According to DFT (r2SCAN), a neutral As vacancy in Sr5BiAs2 (space group I4/mcm) (32-atom cell) has a density of states within about 0.4 eV of the Fermi energy of 0.325 states/eV per atom.

According to r2SCAN+rVV10, monoclinic ScTeS2 (space group P21/m, #11) (remark: doubtful) has a density of states within about 0.4 eV of the Fermi energy of 0.184 states/eV per atom.

According to r2SCAN+SOC, LiLaGe2 (space group Pnma) has a density of states within about 0.4 eV of the Fermi energy of 0.252 states/eV per atom.

According to HISS, a neutral Ti_{Hf} center in tetragonal ordered Hf0.5Ti0.5Al (space group P4/mmm, #123) (32-atom cell) has a density of states within about 0.4 eV of the Fermi energy of 0.449 states/eV per atom.

According to DFT (LDA), Hf substituting for Ta in TaIrSi (space group Pnma) (25% Hf) has a density of states within about 0.4 eV of the Fermi energy of 0.410 states/eV per atom.

At the HISS level, a Se_{Br} center (site 1 of 2) in tetragonal WRb2ClBr5 (space group I4mm, #107) (1 in 20) shows a density of states within about 0.4 eV of the Fermi energy of 0.127 states/eV per atom.

At the SCAN+rVV10 level, monoclinic Pt2Fe4Pd (space group Cm, #8) shows a density of states within about 0.4 eV of the Fermi energy of 0.659 states/eV per atom, a spin polarization P close to the Fermi level of -57.17 % and a highest spin magnetic moment among all atomic sites of 3.128 Bohr magnetons.

According to AM05, a Cu_{Pd} center in orthorhombic PdYMg2 (space group Cmcm, #63) (1 in 6) has a density of states within about 0.4 eV of the Fermi energy of 0.582 states/eV per atom.

At the hybrid DFT (HSE06) level, a neutral Al_{Rh} center in monoclinic Al2InNiRh2Hf3 (space group Cm, #8) (27-atom cell) shows a density of states within about 0.4 eV of the Fermi energy of 0.277 states/eV per atom.

According to DFT (PBEsol), a Sb_{Mn} center in tetragonal MnCsAs (space group P4/nmm, #129) (1 in 8) (remark: doubtful: the cell's symmetry or starting geometry may have kept it from a lower structure) has a density of states within about 0.4 eV of the Fermi energy of 0.453 states/eV per atom, a spin polarization P close to the Fermi level of -23.06 % and a net magnetic moment of the simulation cell (spin only) of 5.36 Bohr magnetons.

At the DFT (PBEsol) level, tetragonal CuFe2Hf3 (space group P4/mmm, #123) shows a density of states within about 0.4 eV of the Fermi energy of 0.705 states/eV per atom.

According to TM, Mg9Si5 (space group P63/m) has a density of states within about 0.4 eV of the Fermi energy of 0.116 states/eV per atom.

At the HSE12s level, a neutral V_{Pd} center in orthorhombic Pd2Y7Se2 (space group Imm2, #44) (33-atom cell) shows a density of states within about 0.4 eV of the Fermi energy of 0.761 states/eV per atom.

At the r2SCAN+rVV10 level, rhombohedral Ni3PdGeSi3 (space group R3, #146) shows a density of states within about 0.4 eV of the Fermi energy of 0.366 states/eV per atom.

At the hybrid DFT (HSE06) level, a K_{Ta} center in trigonal TaSi2 (space group P3212, #153) (1 in 9) shows a density of states within about 0.4 eV of the Fermi energy of 0.227 states/eV per atom.

At the BEEF-vdW level, GeSb3Se6 (space group P1) shows a density of states within about 0.4 eV of the Fermi energy of 0.416 states/eV per atom.

According to DFT (PBEsol), a Sb_{Ta} center (site 1 of 2) in 4Hb-TaS2 (1 in 12) has a density of states within about 0.4 eV of the Fermi energy of 0.516 states/eV per atom.

According to hybrid DFT (HSE06), a neutral P-on-Ni antisite in La2Ir3NiP4 (space group P-4m2) (40-atom cell) has a density of states within about 0.4 eV of the Fermi energy of 0.305 states/eV per atom.

At the hybrid DFT (HSE06) level, Mo2Re2S5Te3 (space group Pm) shows a density of states within about 0.4 eV of the Fermi energy of 0.321 states/eV per atom.

At the MS-B86bl level, a Zr_{Nb} center (12-fold site) in tetragonal Nb5Se4 (space group I4/m, #87) (1 in 15) shows a density of states within about 0.4 eV of the Fermi energy of 0.541 states/eV per atom.

According to DFT (LDA), Ti6GeSi2 (space group P31m) has a density of states within about 0.4 eV of the Fermi energy of 0.754 states/eV per atom.

According to DFT (PBEsol), orthorhombic Al6Fe5Mn (space group Cmmm, #65) has a density of states within about 0.4 eV of the Fermi energy of 1.059 states/eV per atom, a spin polarization P close to the Fermi level of -50.72 %, a Hill shear modulus of 98.86 GPa, an isotropic Young's modulus in the Voigt–Reuss–Hill (VRH) scheme of 251.2 GPa, a highest spin magnetic moment among all atomic sites of 2.371 Bohr magnetons and a νH of 0.271.

At the DFT (PBEsol) level, hexagonal Ir2Cr (space group P-62m, #189) shows a density of states within about 0.4 eV of the Fermi energy of 0.941 states/eV per atom.

At the hybrid DFT (HSE06) level, trigonal VMo3Se3Te5 (space group P3m1, #156) shows a density of states within about 0.4 eV of the Fermi energy of 0.103 states/eV per atom, a spin polarization P close to the Fermi level of 19.10 % and a highest spin magnetic moment among all atomic sites of 1.574 Bohr magnetons.

According to OFR2, a neutral V_{Ca} center in rhombohedral Rh3Ca2P (space group R-3m, #166) (24-atom cell) has a density of states within about 0.4 eV of the Fermi energy of 0.537 states/eV per atom.

At the N12 level, Si substituting for Sb (3-fold site) in BaSb3 (space group C2/m) (1 in 24) shows a density of states within about 0.4 eV of the Fermi energy of 0.214 states/eV per atom.

At the optB88-vdW level, a neutral V_{Nb} center in monoclinic Ga3Nb4Ta (space group C2/c, #15) (32-atom cell) shows a density of states within about 0.4 eV of the Fermi energy of 0.680 states/eV per atom.

According to DFT (r2SCAN), MgYCo2Cu2 (space group Imm2) has a density of states within about 0.4 eV of the Fermi energy of 0.647 states/eV per atom, a spin polarization P close to the Fermi level of -29.38 % and a highest spin magnetic moment among all atomic sites of 1.350 Bohr magnetons.

According to r2SCAN+SOC, an Au_{Pd} center in trigonal PdRh2 (space group P-3m1, #164) (1 in 9) has a density of states within about 0.4 eV of the Fermi energy of 1.518 states/eV per atom.

At the DFT (PBEsol) level, orthorhombic Al4Ti7NaN4 (space group Aem2, #39) (far pair) shows a density of states within about 0.4 eV of the Fermi energy of 0.414 states/eV per atom.

At the DFT (r2SCAN) level, a Si_{In} center in hexagonal AlInV4C2 (space group P-6m2, #187) (1 in 4) shows a density of states within about 0.4 eV of the Fermi energy of 0.591 states/eV per atom.

At the LDA (VWN) level, a Lu_{Mn} center in cubic Fe2MnSi (space group Fm-3m, #225) (1 in 8) shows a density of states within about 0.4 eV of the Fermi energy of 0.789 states/eV per atom, a spin polarization P close to the Fermi level of 68.61 %, a net magnetic moment of the simulation cell (spin only) of 19.99 Bohr magnetons and a highest spin magnetic moment among all atomic sites of 2.441 Bohr magnetons.